Computed values

* SrCu2Sb2(100) surface [P4/nmm], 9.0 Å film: PBE (remark: doubtful: it includes the strain energy of another functional's geometry) E_surf 0.64 J m⁻²
* MgZrN2(11-20) surface [R-3m], 9.7 Å film: PET-OMat-S (machine-learned potential) E_surf 2.27 J m⁻²
* hexagonal La2O2S(11-20) surface, 6.1 Å film: PBE+D3 (remark: doubtful: it includes the strain energy of another functional's geometry) E_surf 1.16 J m⁻²
* La2Co2O3Se2(100) surface [I4/mmm], 4.0 Å film: PBEsol (remark: not the ground state) E_surf 0.73 J m⁻²
* Ni(001) surface [Fm-3m], 6.9 Å film: PBE (remark: doubtful: it includes the strain energy of another functional's geometry) E_surf 2.20 J m⁻² [lab value: Ni (Fm-3m): mean surface energy = 2.28 J/m² (solid-vapor surface)]
* InGa2Al2As5 [Cm], (010) surface, 8.2 Å film: PBE+D3(BJ) (remark: doubtful: it includes the strain energy of another functional's geometry) E_surf 0.81 J m⁻²
* SnSiO4(010) surface [P2_1/c], 4.6 Å film: PET-OMat-S+D3(BJ) (machine-learned potential) E_surf 1.21 J m⁻²
* galena (PbS) [Fm-3m], (110) surface plane, 10.6 Å film: PBE E_surf 0.46 J m⁻²